{"formula": "Zn2HfSnO6", "sg": "P21/c", "xc": "DFT-PBEsol", "remark": "doubtful: the cell and its end members may not have kept one structure", "energy of mixing from ZnHfO3 and ZnSnO3 in the Pnma structure [meV/atom]": 0.463}
{"formula": "Zn4Hf3SnO12", "sg": "P-1", "xc": "DFT-PBEsol", "remark": "doubtful: the cell and its end members may not have kept one structure", "energy of mixing from ZnHfO3 and ZnSnO3 in the Pnma structure [meV/atom]": -0.096}